Calculated properties

- O monovacancy near the interface of SnO(001) capped with amorphous Al2O3, 2.6 Å into the amorphous Al2O3 from interface 2, at a site bonded to 3 Al: TASK (remark: one site in one model; shallow levels aren't counted) equilibrium defect charge state across the full band gap of SnO 0.00 e